Ga7As6Sb [R3m] was studied in PET-OMat-S (machine-learned potential), where its formation energy equals -0.29 eV per atom.
Within B3PW91, Cd4Pb2Se3Te3 [Cm] (at a pressure of 3 GPa) is found to have a theoretical band gap of 1.83 eV.
I2Br [C2] (+1% uniaxial strain along [100], other dimensions held) was studied in GW (G0W0 from HSE06) (remark: doubtful: the step to a band edge, which was taken from another method's bands, may not hold here), where its theoretical band gap equals 2.91 eV.
Within DFT-r2SCAN, HfNa2Cs2Te4 [C222] is found to have a theoretical minimum direct energy gap of 2.433 eV.
Within optB86b-vdW, CaLaAgS2Se [Cmcm] (on the lattice of PbLaAgS2Se) is found to have a theoretical minimum direct energy gap of 1.863 eV.
Within DFT-PBEsol, AlIn4P4As [R3m] (biaxially strained by +2% in the (11-20) plane) is found to have an energy relative to the unstrained structure of 7.997 meV/atom and an average in-plane normal stress (+ tensile, − compressive) of 2.550 GPa.
Pt2NiCo2 [R3m] (same cell size and shape as Co2NiAl2) was studied in DFT-PBEsol, where its theoretical band gap equals 0.00 eV.
Within DFT-HSE06, CdPo [F-43m] (remark: without LO-TO splitting) is found to have a highest optical phonon frequency at Γ of 119 1/cm.